Simulation summary

| formula | space group | theory | anisotropic Eliashberg Tc with the r2SCAN functional (incl. SOC correction, if any) [K] |
|---|---|---|---|
| niccolite (NiAs) | - | anisotropic Eliashberg theory in r²SCAN | 1.4 |
| GaSrGe | P63/mmc, hexagonal | anisotropic Eliashberg theory in r²SCAN | 3.7 |
| PdAs3 | Im-3, cubic | anisotropic Eliashberg theory in r²SCAN | 4.5 |
| Ga3NiZr2 | Cm, monoclinic | anisotropic Eliashberg theory in r²SCAN | 0.1 |